Calculated properties

When Li₂Na₃O₄Ru (C2, no. 5) is calculated with HSE06 hybrid DFT, the density is 3.139 g/cm³, the mean distance to the nearest neighbour is 2.017 Å, the lattice constant a is 5.317 Å, the lattice constant b is 9.748 Å, the lattice constant c is 5.329 Å and the β of the conventional cell is 108.3 °.
When Sr2Pd3ZnAl2Ga2 (I212121) is calculated with r2SCAN meta-GGA, the density is 6.220 g/cm³, the mean distance to the nearest neighbour is 2.706 Å, the lattice constant a is 6.207 Å, the lattice constant b is 6.228 Å, the lattice constant c is 20.81 Å and the mean distance from Ga to its 4 nearest neighbours is 2.562 Å.
We ran r2SCAN meta-GGA on Co₂HfIn₂Ni₂Zr (P-4m2, no. 115) and found that its density is 9.852 g/cm³, its mean distance to the nearest neighbour is 2.714 Å, its mean distance from Hf to its 8 nearest neighbours is 2.708 Å and its mean distance from Zr to its 8 nearest neighbours is 2.730 Å.
When Sr2Pb2Sb2O (I4mm) is calculated with r2SCAN meta-GGA, the density is 6.905 g/cm³, the mean distance to the nearest neighbour is 2.764 Å, the lattice constant a is 4.912 Å, the lattice constant c is 16.93 Å, the mean distance from Sr to its nearest neighbour is 2.461 Å and the mean distance from Pb to its nearest neighbour is 2.888 Å.
When AgAlLiSe₄Sr (C2, no. 5) is calculated with DFT (PBEsol), the density is 4.802 g/cm³, the mean distance to the nearest neighbour is 2.543 Å, the mean distance from Ag to its 5 nearest neighbours is 2.843 Å and the mean distance from Li to its 5 nearest neighbours is 2.842 Å.
When Br₁₀Cl₂CsIr₂Rb₃ (Pmm2, no. 25) is calculated with r2SCAN meta-GGA, the density is 4.762 g/cm³, the mean distance to the nearest neighbour is 2.722 Å, the lattice constant a is 7.423 Å, the lattice constant b is 7.448 Å, the lattice constant c is 10.37 Å and the mean distance from Cs to its 12 nearest neighbours is 3.737 Å.
When CGe₃Si₃Sn (Pm, no. 6) is calculated with r2SCAN meta-GGA, the density is 4.466 g/cm³, the mean distance to the nearest neighbour is 2.238 Å, the lattice constant a is 6.665 Å, the lattice constant b is 3.837 Å, the lattice constant c is 12.78 Å and the β of the conventional cell is 99.88 °.
We ran r2SCAN meta-GGA on BaIn₃Mg (I-4m2, no. 119) and found that its density is 5.697 g/cm³, its mean distance to the nearest neighbour is 3.080 Å and its mean distance from Ba to its 16 nearest neighbours is 3.842 Å.
We ran r2SCAN meta-GGA on Ag₂Au₄CdLi₂ (C2/m, no. 12) and found that its density is 12.30 g/cm³, its mean distance to the nearest neighbour is 2.804 Å, its lattice constant a is 12.34 Å, its lattice constant b is 4.064 Å, its lattice constant c is 6.440 Å and its β of the conventional cell is 109.2 °.
When Al₅Ba₂InMn₂ (I4/mmm, no. 139) is calculated with r2SCAN meta-GGA, the density is 4.713 g/cm³, the mean distance to the nearest neighbour is 2.596 Å, the lattice constant a is 6.751 Å, the lattice constant c is 9.808 Å, the mean distance from Al to its 2 nearest neighbours is 2.386 Å and the mean distance from In to its 2 nearest neighbours is 2.526 Å.
When LuN₂OTa (Fmmm, no. 69) is calculated with r2SCAN meta-GGA, the density is 11.02 g/cm³, the mean distance to the nearest neighbour is 2.094 Å, the lattice constant a is 7.666 Å, the lattice constant b is 7.734 Å, the lattice constant c is 8.133 Å and the mean distance from Lu to its 8 nearest neighbours is 2.561 Å.
When Mo₅NbTaTi (Immm, no. 71) is calculated with r2SCAN meta-GGA, the density is 10.29 g/cm³, the mean distance to the nearest neighbour is 2.759 Å, the mean distance from Ta to its 8 nearest neighbours is 2.759 Å and the mean distance from Nb to its 8 nearest neighbours is 2.759 Å.
When AlAsGa₃Sb₃ (Amm2, no. 38) is calculated with r2SCAN meta-GGA, the density is 5.095 g/cm³, the mean distance to the nearest neighbour is 2.573 Å, the lattice constant a is 4.274 Å, the lattice constant b is 8.543 Å, the lattice constant c is 12.07 Å and the mean distance from Sb to its 4 nearest neighbours is 2.644 Å.
When AsPSc₄Se₂ (P2/m, no. 10) is calculated with r2SCAN meta-GGA, the density is 4.590 g/cm³, the mean distance to the nearest neighbour is 2.670 Å, the mean distance from As to its 6 nearest neighbours is 2.671 Å and the mean distance from P to its 6 nearest neighbours is 2.622 Å.
We ran HSE06 hybrid DFT on AgAlSSe (Cc) and found that its density is 4.447 g/cm³, its mean distance to the nearest neighbour is 2.370 Å, its lattice constant a is 8.300 Å, its lattice constant b is 8.307 Å, its lattice constant c is 6.688 Å and its β of the conventional cell is 127.2 °.
When Co₂FeMnNi₆ (P2₁/m, no. 11) is calculated with r2SCAN meta-GGA, the density is 8.762 g/cm³, the mean distance to the nearest neighbour is 2.456 Å, the lattice constant a is 7.918 Å, the lattice constant b is 3.504 Å, the lattice constant c is 7.935 Å and the β of the conventional cell is 90.30 °.
We ran HSE06 hybrid DFT on Ga₄In₃O₁₂Sc (C2/m, no. 12) and found that its density is 6.286 g/cm³, its mean distance to the nearest neighbour is 1.982 Å, its lattice constant a is 24.62 Å, its lattice constant b is 3.307 Å, its lattice constant c is 5.738 Å and its β of the conventional cell is 103.4 °.
We ran r2SCAN meta-GGA on Ga₃In₃P₄Sb₂ (Cm, no. 8) and found that its density is 4.978 g/cm³, its mean distance to the nearest neighbour is 2.463 Å, its lattice constant a is 15.54 Å, its lattice constant b is 4.149 Å, its lattice constant c is 9.923 Å and its β of the conventional cell is 106.1 °.
We ran DFT (PBEsol) on Hg₃S₂Se₂Zn (C2, no. 5) and found that its density is 7.267 g/cm³, its mean distance to the nearest neighbour is 2.443 Å, its lattice constant a is 13.09 Å, its lattice constant b is 5.889 Å, its lattice constant c is 5.881 Å and its β of the conventional cell is 116.3 °.
When CdSe₃TeZn₃ (R3m, no. 160) is calculated with DFT (PBEsol), the density is 5.554 g/cm³, the mean distance to the nearest neighbour is 2.503 Å, the lattice constant a is 8.299 Å, the lattice constant c is 10.12 Å and the mean distance from Zn to its 4 nearest neighbours is 2.503 Å.
When Ge₂MgO₃ (C2/m, no. 12) is calculated with r2SCAN meta-GGA, the density is 4.196 g/cm³, the mean distance to the nearest neighbour is 2.010 Å, the lattice constant a is 9.064 Å, the lattice constant b is 5.167 Å, the lattice constant c is 7.929 Å and the β of the conventional cell is 112.0 °.
When Ag₂In₂Se₃Te (C2, no. 5) is calculated with r2SCAN meta-GGA, the density is 5.702 g/cm³, the mean distance to the nearest neighbour is 2.648 Å, the lattice constant a is 13.57 Å, the lattice constant b is 6.207 Å, the lattice constant c is 6.273 Å and the β of the conventional cell is 116.8 °.
When NiPtTa₅Ti (Pmm2, no. 25) is calculated with r2SCAN meta-GGA, the density is 15.18 g/cm³, the mean distance to the nearest neighbour is 2.601 Å, the lattice constant a is 5.102 Å, the lattice constant b is 5.116 Å, the lattice constant c is 5.056 Å and the mean distance from Pt to its 12 nearest neighbours is 2.850 Å.
We ran HSE06 hybrid DFT on Sn4Hg2Se3Te3 (Pm) and found that its density is 6.648 g/cm³, its mean distance to the nearest neighbour is 2.803 Å, its lattice constant a is 7.672 Å, its lattice constant b is 4.429 Å, its lattice constant c is 11.28 Å and its β of the conventional cell is 102.9 °.
When AsPd₄Ru₄Sb₃ (P-43m, no. 215) is calculated with r2SCAN meta-GGA, the density is 9.856 g/cm³, the mean distance to the nearest neighbour is 2.528 Å, the lattice constant a is 5.981 Å, the mean distance from Sb to its 8 nearest neighbours is 2.618 Å and the mean distance from As to its 8 nearest neighbours is 2.509 Å.
We ran r2SCAN meta-GGA on CaZrAsPO8 (Cm) and found that its density is 3.697 g/cm³, its mean distance to the nearest neighbour is 1.703 Å, its lattice constant a is 8.281 Å, its lattice constant b is 5.492 Å, its lattice constant c is 7.214 Å and its β of the conventional cell is 90.23 °.
When KTl2AgH4 (Imm2) is calculated with HSE06 hybrid DFT, the density is 5.883 g/cm³, the mean distance to the nearest neighbour is 2.055 Å, the lattice constant a is 5.879 Å, the lattice constant b is 7.973 Å, the lattice constant c is 6.742 Å and the mean distance from Tl to its 3 nearest neighbours is 2.285 Å.
When SSb₄Sc₄Se₃ (I4mm, no. 107) is calculated with r2SCAN meta-GGA, the density is 5.674 g/cm³, the mean distance to the nearest neighbour is 2.743 Å, the lattice constant a is 5.711 Å, the lattice constant c is 16.80 Å, the mean distance from S to its 5 nearest neighbours is 2.861 Å and the mean distance from Se to its 5 nearest neighbours is 2.883 Å.
We ran DFT (PBEsol) on C₄Cr₇O₄V (Cm, no. 8) (remark: doubtful: the cells may be in different spin or electronic states, so their differences needn't come from the stated change) and found that its density is 6.163 g/cm³, its mean distance to the nearest neighbour is 2.013 Å, its lattice constant a is 19.44 Å, its lattice constant b is 2.956 Å, its lattice constant c is 5.119 Å and its β of the conventional cell is 105.1 °.
When AsCdPbSb (I2₁2₁2₁, no. 24) is calculated with r2SCAN meta-GGA, the density is 6.454 g/cm³, the mean distance to the nearest neighbour is 2.732 Å, the lattice constant a is 6.386 Å, the lattice constant b is 6.452 Å, the lattice constant c is 12.90 Å and the mean distance from Pb to its 4 nearest neighbours is 2.829 Å.
We ran r2SCAN meta-GGA on Co₂FeHf₆N₆ (Fmmm, no. 69) and found that its density is 12.74 g/cm³, its mean distance to the nearest neighbour is 2.067 Å, its lattice constant a is 4.424 Å, its lattice constant b is 11.79 Å, its lattice constant c is 13.27 Å and its mean distance from Co to its 2 nearest neighbours is 1.956 Å.
We ran DFT (PBEsol) on MnWFeB2 (Cmmm) and found that its density is 11.24 g/cm³, its mean distance to the nearest neighbour is 2.063 Å, its lattice constant a is 7.572 Å, its lattice constant b is 7.780 Å, its lattice constant c is 3.171 Å and its mean distance from Mn to its 6 nearest neighbours is 2.213 Å.